a single Mo adatom on Os(0001) / r²SCAN+rVV10 / d$_{min}$(adatom–Os) at the lowest-energy adsorption site: 2.40 Å / elevation above the unadsorbed surface's outermost atom at the energetically lowest site: 1.80 Å / Bader charge at the lowest-energy site: 0.56 e / abs(μ$_{spin}$) on the adatom (Hirshfeld, lowest site): 0.00 Bohr magnetons / energy of the hcp hollow relative to the fcc hollow: -0.477 eV